Computed values

| Formula | Space group | Case | Functional | Remark | Result |
|---|---|---|---|---|---|
| orthorhombic Ga$_{2}$MgPt$_{4}$Zr | Amm2 | - | DFT (r2SCAN) | - | largest Zr–ligand distance in the first coordination shell 2.989 Å |
| tetragonal CoIr$_{9}$Ru$_{2}$ | P4/mmm | +1% biaxial (100) strain at constant perpendicular cell length | DFT (r2SCAN) | doubtful | net magnetization 0.18 Bohr magnetons per atom |